r2SCAN run on pyrochlore Lu2Ti2O7 (Fd-3m), -0.5% biaxial strain in the (001) plane finished: V/N = 11.3 Å3/atom
LDA run on TaW2Mo (Immm, orthorhombic), under an applied pressure of 16 GPa finished: V/N = 14.9 Å3/atom
r2SCAN run on Ta2Au3 (P4/nmm, tetragonal) finished: V/N = 17.4 Å3/atom
AM05 run on TiNbVW (F-43m, cubic) finished: V/N = 15.6 Å3/atom